SiSe2 [I4/mcm]
functional: MS1
remark: doubtful: it includes the strain energy of another functional's geometry
energy per atom referenced to the I-42d structure: -18.74 meV/atom

CuAu-type CuInSe2
functional: PET-OMAD-S (machine-learned potential)
energy per atom referenced to the I-42d structure: 0.9 meV/atom

AgGaSe2 [Pmn2_1]
functional: optB88-vdW
remark: doubtful: it includes the strain energy of another functional's geometry
energy per atom referenced to the I-42d structure: 72.74 meV/atom

AgAlS2 [R3m]
functional: SOGGA
energy per atom referenced to the I-42d structure: 16.92 meV/atom

CuInTe2 [Pmn2_1]
functional: DFT-LDA
remark: doubtful: it includes the strain energy of another functional's geometry
energy per atom referenced to the I-42d structure: 47.74 meV/atom

BeZnS2 [Pmc21]
functional: r2SCAN meta-GGA
energy per atom referenced to the I-42d structure: 13.11 meV/atom

AgAlSe2 [P-4m2]
functional: GGA-PBEsol
energy per atom referenced to the I-42d structure: 33.29 meV/atom

CuAlSe2 [P4_2/m]
functional: PET-OMat-S+D3(BJ) (machine-learned potential)
energy per atom referenced to the I-42d structure: 133.4 meV/atom

AgInTe2 [P-4m2]
functional: PET-MAD-S 1.6 (machine-learned potential)
energy per atom referenced to the I-42d structure: 5.86 meV/atom

orthorhombic SiS2
functional: HSE06+D3(BJ)
remark: doubtful: it includes the strain energy of another functional's geometry
energy per atom referenced to the I-42d structure: 1.00 meV/atom